Calculations on ordered InAs₀.₈₇₅Sb₀.₁₂₅ in P4̄m2 (+3.6% isotropic strain within the (001) plane) with r²SCAN yield a mean in-plane stress σ∥ (positive = tensile) of 2.357 GPa.
Calculations on ordered Ti₀.₂₅Zr₀.₇₅S₀.₂₅Se₁.₇₅ in P3m1 (+3.6% biaxial strain in (0001), no Poisson relaxation) with r2SCAN+D3(BJ) yield a mean in-plane stress σ∥ (positive = tensile) of 4.567 GPa.
Calculations on Ba₂MgS₂Br₂ in I4/mmm (+2.4% isotropic strain within the (001) plane) with r2SCAN+D4 yield a mean in-plane stress σ∥ (positive = tensile) of 1.967 GPa.
Calculations on Mg3Pd4Ga2 in P-3m1 (+2.4% biaxial strain in the (0001) plane, other dimensions held) with HSE06 yield a mean in-plane stress σ∥ (positive = tensile) of 5.547 GPa.
Calculations on the Mo-Co-Al compound MoCo₄Al₅ in P4/mmm (-3% isotropic strain within the (100) plane) with r²SCAN yield a mean in-plane stress σ∥ (positive = tensile) of -8.472 GPa.
Calculations on LaNd2SnO in P4/mmm (+2% biaxial strain in the (001) plane) with HSE06 yield a mean in-plane stress σ∥ (positive = tensile) of 2.628 GPa.
With PBEsol, we obtain for InGa₃N₃Sb in Cm (+2.4% isotropic strain within the (001) plane) a mean in-plane stress σ∥ (positive = tensile) of 1.913 GPa.
With r2SCAN+rVV10, we obtain for quaternary Heusler CrFeCoGe (-0.8% isotropic strain within the (001) plane) a mean in-plane stress σ∥ (positive = tensile) of -1.109 GPa.
With PBEsol, we obtain for the Pu-Ni compound PuNi₅ in P6/mmm (+0.5% isotropic strain within the (0001) plane) a mean in-plane stress σ∥ (positive = tensile) of 1.593 GPa.
With r²SCAN, we obtain for the Pt-Pb compound Pt₇Pb in Fm3̄m (+2% biaxial strain in (110), no Poisson relaxation) a mean in-plane stress σ∥ (positive = tensile) of 8.576 GPa.
Calculations on UPt₄B (uranium platinum boride) in P6/mmm (+0.5% isotropic strain within the (112̄0) plane) with r²SCAN (remark: doubtful) yield a mean in-plane stress σ∥ (positive = tensile) of 1.278 GPa.
Calculations on ζ′-Au₅Sn (+3% isotropic strain within the (0001) plane) with PBEsol yield a mean in-plane stress σ∥ (positive = tensile) of 3.832 GPa.
Calculations on CrSCl in Pmmn (-0.5% biaxial strain in the (001) plane) with rev-vdW-DF2 yield a mean in-plane stress σ∥ (positive = tensile) of -0.754 GPa.
With PBEsol, we obtain for BaCo₂Si (barium cobalt silicide) in P6₃/mmc (-2.4% isotropic strain within the (0001) plane) a mean in-plane stress σ∥ (positive = tensile) of -6.107 GPa.
With HISS, we obtain for Sb₂InSn in P4/mmm (-2% isotropic strain within the (001) plane) a mean in-plane stress σ∥ (positive = tensile) of -3.846 GPa.
With vdW-DF2, we obtain for HgPb3Se2Te2 in Cmmm (+1.2% biaxial strain in the (010) plane) a mean in-plane stress σ∥ (positive = tensile) of 0.956 GPa.
Calculations on TiMo₂TaSi₄ (titanium molybdenum tantalum silicide) in Pmm2 (+2.4% biaxial strain in (100), no Poisson relaxation) with r²SCAN yield a mean in-plane stress σ∥ (positive = tensile) of 9.308 GPa.
Calculations on the Mg-Pd-Cu compound MgPd₃Cu₂ in P3̄m1 (+4.5% isotropic strain within the (101̄0) plane) with EAM (force field) yield a mean in-plane stress σ∥ (positive = tensile) of 3.377 GPa.
Calculations on CrRhNi2 in F222 (-1.2% biaxial strain in the (001) plane) with MACE-MPA-0 (machine-learned potential) yield a mean in-plane stress σ∥ (positive = tensile) of -4.331 GPa.
Calculations on ordered GaTe₀.₅Se₀.₅ in Ima2 (+1.5% isotropic strain within the (001) plane) with rMS-RPBEl yield a mean in-plane stress σ∥ (positive = tensile) of 0.922 GPa.
With r²SCAN, we obtain for MnCo₂Ge (manganese cobalt germanide) in Fm3̄m (+3% biaxial strain in (001), no Poisson relaxation) a mean in-plane stress σ∥ (positive = tensile) of 11.81 GPa.
Calculations on the Pr-Ni compound PrNi₅ in P6/mmm (+2.4% isotropic strain within the (0001) plane) with PBEsol yield a mean in-plane stress σ∥ (positive = tensile) of 4.689 GPa.
With r²SCAN, we obtain for Y2TaCo2 in Immm (+3% biaxial strain in the (001) plane) (remark: doubtful) a mean in-plane stress σ∥ (positive = tensile) of 4.951 GPa.
With r²SCAN, we obtain for L21 Co₂FeAl (+2.4% biaxial strain in (110), no Poisson relaxation) a mean in-plane stress σ∥ (positive = tensile) of 10.39 GPa.